Calculations on MgZnSnO4 (space group Imma) (+3% biaxial strain in the (001) plane) with PBE+D3(BJ) yield a theoretical bandgap of 1.45 eV. Calculations on wurtzite AlN (space group P63mc) with r2SCAN0 yield a theoretical bandgap of 6.72 eV. Experiment gives it a band gap of 6.23 eV (300 K). With GGA-PBEsol, we obtain for LuNbO4 (space group P-4m2) a theoretical bandgap of 1.36 eV. Calculations on Co₃MnLi₄O₈ (space group R3̄m) with HSEsol yield a theoretical bandgap of 0.00 eV.